charge-compensated Ca-doped tetragonal HfO$_2$ (P42/nmc) with Ca on 3.12% of cation sites and vacancies on 1.56% of O sites, 0% biaxial strain relative to the polar phase's (111) plane, lowest-energy orientation for this phase, one Hf$_{31}$CaO$_{63}$ SQS cell by r2SCAN+rVV10 (remark: the tetragonal cell is distorted, and is tetragonal only on average) → mean atomic charge of Ca from Bader analysis 1.59 e, mean atomic charge of Hf from Bader analysis 2.73 e, mean atomic charge of O from Bader analysis -1.37 e
charge-compensated Ca-doped tetragonal Hf$_{0.5}$Zr$_{0.5}$O$_2$ (P42/nmc) with Ca on 3.12% of cation sites and vacancies on 1.56% of O sites, 0% biaxial strain relative to the polar phase's (111) plane, lowest-energy orientation for this phase, one Zr$_{16}$Hf$_{15}$CaO$_{63}$ SQS cell by r2SCAN+rVV10 → mean atomic charge of Ca from Bader analysis 1.58 e, mean atomic charge of Hf from Bader analysis 2.73 e, mean atomic charge of Zr from Bader analysis 2.70 e, mean atomic charge of O from Bader analysis -1.36 e
polar orthorhombic ZrO$_2$ (space group 29) with cation-site Ca at 3.12% and compensating O vacancies on 1.56% of the O sublattice, (001) film, equibiaxial strain +2%, one SQS realization, cell contents Zr$_{31}$CaO$_{63}$ by r2SCAN+rVV10 → mean atomic charge of Ca from Bader analysis 1.59 e, mean atomic charge of Zr from Bader analysis 2.69 e, mean atomic charge of O from Bader analysis -1.35 e